At the DFT (LDA) level, Ge4TeSe3 (R3m) shows an enthalpy of formation of -0.2 eV atom⁻¹.
At the DFT-PBE level, Al₂Ga₃Sb₅ (I-4m2) shows an enthalpy of formation of -0.2 eV atom⁻¹.
At the rVV10 level, Ge₂SbInS₅ (P3m1) shows an enthalpy of formation of -0.5 eV atom⁻¹.
According to PBEsol+D3(BJ), a sheet of Sn₂GeSe₆ (P-31m) (1 layer) has an enthalpy of formation of -0.2 eV atom⁻¹.
At the DFT-PBEsol level, HfPbBa₂O₆ (Fm-3m) shows an enthalpy of formation of -2.7 eV atom⁻¹.
At the DFT (LDA) level, chalcopyrite MgGeAs₂ shows an enthalpy of formation of -0.2 eV atom⁻¹.
When SiO2 (cristobalite) is measured, the formation enthalpy is -909.5 kJ/mol, or -3.142 eV/atom (298 K). At the DFT-r2SCAN level, SiO₂ (P6₄22) (remark: doubtful: it includes the strain energy of another functional's geometry) shows an enthalpy of formation of -3.0 eV atom⁻¹.
When PbS (Fm-3m) is measured, the formation enthalpy is -100.4 kJ/mol (298 K). According to DFT (LDA), galena (PbS) (Fm-3m) (remark: doubtful: it includes the strain energy of another functional's geometry) has an enthalpy of formation of -0.6 eV atom⁻¹.
At the DFT-PBEsol level, Al₂Ga₄As₃P₃ (P1) shows an enthalpy of formation of -0.4 eV atom⁻¹.
According to DFT-r2SCAN, ZnK₄P₂ (R-3m) has an enthalpy of formation of -0.5 eV atom⁻¹.
According to RPBE, TiInO3 (R3c) (remark: doubtful: it includes the strain energy of another functional's geometry) has an enthalpy of formation of -2.0 eV atom⁻¹.
According to DFT (LDA), Ga₃P₂As (I-4m2) has an enthalpy of formation of -0.4 eV atom⁻¹.
At the vdW-DF-C09 level, NbSTe (R3m) (remark: doubtful: it includes the strain energy of another functional's geometry) shows an enthalpy of formation of -0.8 eV atom⁻¹.
At the DFT-PBE level, In₄As₃P (P-43m) shows an enthalpy of formation of -0.2 eV atom⁻¹.
At the PET-MAD-S 1.6 (machine-learned potential) level, Ir₃TeSe₅ (Cm) shows an enthalpy of formation of -0.4 eV atom⁻¹.
According to DFT-PBEsol, AgAlTe2 (I-42d) (remark: doubtful: it includes the strain energy of another functional's geometry) has an enthalpy of formation of -0.3 eV atom⁻¹.
According to PET-OMAD-S (machine-learned potential), a sheet of TaS₂ (R-3m) (1 layer) (remark: doubtful: it includes the strain energy of another functional's geometry) has an enthalpy of formation of -1.1 eV atom⁻¹.
According to DFT-r2SCAN, a sheet of α-PbO (1 layer) (remark: doubtful: it includes the strain energy of another functional's geometry) has an enthalpy of formation of -1.3 eV atom⁻¹.
According to SevenNet-l3i5 (machine-learned potential), FeCo (Imma) has an enthalpy of formation of -0.1 eV atom⁻¹.
According to DFT-PBEsol, Si₅Ge₁₁ (Pm) has an enthalpy of formation of 0.0 eV atom⁻¹.
According to DFT-PBEsol, PtZnSn2 (P-3m1) (remark: doubtful: it includes the strain energy of another functional's geometry) has an enthalpy of formation of -0.3 eV atom⁻¹.
At the DFT-PBE level, Bi₂LiKO₆ (R32) (remark: doubtful: it includes the strain energy of another functional's geometry) shows an enthalpy of formation of -1.1 eV atom⁻¹.
Experimentally, Ag0.5Au0.5 (alloy, Fm-3m) has a formation enthalpy of -0.95 kcal/mol (solid solution). At the DFT-r2SCAN level, AuAg (P6₃/mmc) shows an enthalpy of formation of -0.1 eV atom⁻¹.
According to PET-OMat-S (machine-learned potential), Tl₂Pt₁₀AsP (Pmmm) has an enthalpy of formation of -0.2 eV atom⁻¹.